β-Ga₂O₃(100) slab in vacuum (6 cation layers, bulk space group C2/m), indexed with a = 12.2 Å, b = 3.0 Å, c = 5.8 Å, (2×1) slab, each surface with 2 adsorbed NH₃ per 35 Å² by r²SCAN+rVV10 (remark: not checked against measurements) -> surface stress component parallel to the 6.08 Å lattice vector (positive = tensile) 2.22 N/m, τ⊥ (surface stress normal to the 6.08 Å cell edge, tension positive) 2.23 N/m, unsigned shear surface stress along the cell's 6.08 Å side 0.01 N/m